DFT results

optB88-vdW predicts that TaVB4 (Immm) (remark: doubtful: it includes the strain energy of another functional's geometry) has a formation energy of -0.66 eV/atom.
PET-OMat-S (machine-learned potential) gives Co2LiSn (Fm-3m) (on the lattice of Co2FeSn) a lowest optical phonon at the zone centre (negative if imaginary) of 168.3 cm⁻¹.
r2SCAN meta-GGA gives TaNiGe (P63mc) a density of states within about 0.2 eV of the Fermi level of 0.431 states/eV per atom, a Drude plasma energy (mean over directions) of 2.933 eV, a Drude plasma energy (in the basal plane) of 1.455 eV, a Drude plasma energy (along c) of 4.645 eV, a resistivity times mean free path, ρλ (mean over directions) of 22.34 10⁻¹⁶ Ω m² and a resistivity times mean free path, ρλ (in the basal plane) of 82.53 10⁻¹⁶ Ω m².
WC gives PbCaS2 (R-3m) a volume of 24.5 Å³/atom.
DFT-LDA gives Cu3Ni4Ge2 (P-3m1) a density of states within about 0.2 eV of the Fermi level of 0.567 states/eV per atom.
DFT (PBEsol) predicts that ZrTaWMo (Pm) has a formation energy of 0.05 eV/atom.
r2SCAN meta-GGA gives LaTeCl (P4/nmm) a lowest optical phonon at the zone centre (negative if imaginary) of 62.74 cm⁻¹, a mean lattice thermal conductivity at 300 K of 3.428 W/(m K), a lattice thermal conductivity across the c axis at 300 K of 3.708 W/(m K), a lattice thermal conductivity along the c axis at 300 K of 2.867 W/(m K) and a mean lattice thermal conductivity at 300 K with a single isotope of each element of 3.488 W/(m K).
optPBE-vdW predicts that Sc3AgGa2 (P4/mmm) has a formation energy of -0.50 eV/atom.
AM05 predicts that Be2CdZnO4 (P3m1) has a hole mass (harmonic mean over directions) of 0.820 m_e.
r2SCAN meta-GGA predicts that Pb2HfSnO6 (R3) has a density of 7.684 g/cm³, a mean distance to the nearest neighbour of 2.111 Å, a lattice constant a of 5.464 Å and a mean distance from the Sn site to its 6 nearest neighbours of 2.070 Å.
MACE-MPA-0 (machine-learned potential) gives SrRuTeO6 (P312) (P = 5 GPa) a volume of 14.0 Å³/atom.
DFT-LDA gives ZrAuCl6 (P-1) a density of states within about 0.2 eV of the Fermi level of 0.564 states/eV per atom.
rVV10 predicts that Sc2N (R-3m) has a volume of 16.1 Å³/atom.
r²SCAN+D3(BJ) predicts that LiO2Cl (Cmcm) (remark: without LO-TO splitting) has a highest zone-center phonon of 853 cm-1.
MACE-MPA-0 (machine-learned potential) gives Ti6SeO5 (P-62m) a transverse speed of sound in a polycrystal of 2.831 km/s and an elastic Debye temperature of 430.3 K.
PET-OMAD-S (machine-learned potential) gives Ti4GaSn (P-6m2) (-1.5% (11-20) biaxial strain) (remark: without LO-TO splitting) a highest zone-center phonon of 321 cm-1.
TASK gives CsZn2 (Imma) a calculated band gap of 0.00 eV.
DFT (PBEsol) gives CaCoGeSi2 (I4mm) a calculated band gap of 0.00 eV.
DFT (PBEsol) predicts that Sr2CAs2BrI (Cm) (remark: without LO-TO splitting) has a highest zone-center phonon of 1083 cm-1.
DFT (PBEsol) predicts that Na2MoOBr5 (I4mm) (remark: not the ground state) has a hole mass (harmonic mean over directions) of 1.706 m_e and a largest spin moment on one atom of 0.444 μB.
DFT-LDA predicts that copper selenophosphate (Cu3PSe4) (P-43m) has a density of states within about 0.2 eV of the Fermi level of 0.293 states/eV per atom, a shear modulus (Hill average) of 24.81 GPa, a Young's modulus (Hill average) of 67.54 GPa, an elastic constant C11 of 101.3 GPa, an elastic constant C12 of 70.90 GPa and an elastic constant C44 of 34.47 GPa.
HISS predicts that Pb5SnTe6 (C2/m) has a volume of 33.9 Å³/atom.
DFT (PBEsol) gives HfTiNbN3 (I4mm) a density of states within about 0.2 eV of the Fermi level of 0.377 states/eV per atom, a shear modulus (Hill average) of 161.9 GPa, a Young's modulus (Hill average) of 408.6 GPa, an elastic constant C11 of 524.4 GPa, an elastic constant C12 of 266.2 GPa and an elastic constant C13 of 112.8 GPa.
DFT (PBEsol) predicts that TiFe4Pd (F-43m) (in the unit cell of ZrFe4Pd) (remark: doubtful) has a density of states within about 0.2 eV of the Fermi level of 1.058 states/eV per atom, a spin polarisation near the Fermi level of -20.49 % and a largest spin moment on one atom of 2.120 μB.
BEEF-vdW predicts that MgAs4 (P21/c) (remark: doubtful: the gap is so narrow that the bands may be inverted) has an electron effective mass of 0.32 m_e.
PBEsol+DMFT gives Ca2RuZnO6 (I4/m) a largest lasting moment of a d shell in the paramagnet of 1.515 μB and a largest instantaneous moment of a d shell of 2.120 μB.
DFT (PBEsol) predicts that Y2PdGa (Amm2) has a formation energy of -0.76 eV/atom.
B1WC gives Te4As3PSe2 (Cm) (remark: doubtful: it includes the strain energy of another functional's geometry) an energy of mixing from Te2As2Se and Te2P2Se in the R-3m structure of 3.904 meV/atom.
HSE06 hybrid DFT gives BaLaCuO4 (I4mm) (remark: doubtful: it relaxed to a cell whose proportions differ from the given one's by over 8%; without LO-TO splitting) a highest zone-center phonon of 591 cm-1.
GAM gives KIrSe2 (R-3m) (remark: without LO-TO splitting) a highest zone-center phonon of 193 cm-1.
DFT (PBEsol) predicts that Ti5CrSe6 (P-31m) has a formation energy of -1.01 eV/atom.
DFT (PBEsol) predicts that La3YSb4 (Cmmm) has a formation energy of -1.23 eV/atom.